Crystal; Symmetry; System; Method; Remark; Result
Pd-Ni-Zn compound PdNiZn2; Pmmm, #47; (110) surface plane, t_film = 6.5 Å; r2SCAN meta-GGA; -; density of states within about 0.2 eV of the Fermi level 0.370 states/eV per atom
Al-Cu compound Al2Cu; -; film, in (110) orientation,, thickness ~8 Å, Sn replacing the outermost Al atoms; DFT (PBEsol); doubtful; density of states within about 0.2 eV of the Fermi level 0.316 states/eV per atom
Sr-Hg compound SrHg; Pm-3m, #221; (110) surface plane, t_film = 11.4 Å; RPBE; -; density of states within about 0.2 eV of the Fermi level 0.669 states/eV per atom
Ag-Zn compound AgZn3; P-6m2, #187; (11-20) surface plane, t_film = 5.7 Å; DFT (PBE); doubtful; density of states within about 0.2 eV of the Fermi level 0.373 states/eV per atom
B2CTe; R3m, #160; two-dimensional crystal, 1-layer; DFT (PBEsol); -; density of states within about 0.2 eV of the Fermi level 0.397 states/eV per atom
NbSTe; R3m; sheet, 2 layers; DFT-LDA; -; density of states within about 0.2 eV of the Fermi level 1.091 states/eV per atom
iron molybdenum silicide FeMoSi2; P21, #4; (100) surface plane, t_film = 9.3 Å; DFT (PBEsol); -; "density of states within about 0.2 eV of the Fermi level 0.846 states/eV per atom; spin polarisation near the Fermi level 0.22 %; largest spin moment on one atom 1.525 μB"
B2 RuTi; Pm-3m; (110) surface, 6.5 Å film; revPBE; -; density of states within about 0.2 eV of the Fermi level 0.744 states/eV per atom
ZrSi2 (zirconium disilicide); Cmcm, #63; (110) surface plane, t_film = 10.7 Å; r2SCAN meta-GGA; -; density of states within about 0.2 eV of the Fermi level 0.309 states/eV per atom
Sn (elemental tin); -; film, in (110) orientation,, ca. 10 Å thick; DFT (PBE); doubtful; density of states within about 0.2 eV of the Fermi level 0.610 states/eV per atom
ε-Ag3Sn; Pmmn, #59; (100) surface plane, t_film = 9.6 Å; DFT (PBE); -; density of states within about 0.2 eV of the Fermi level 0.265 states/eV per atom
MoSi3C4; P3m1, #156; (11-20) surface plane, t_film = 4.6 Å; rev-vdW-DF2; -; density of states within about 0.2 eV of the Fermi level 0.298 states/eV per atom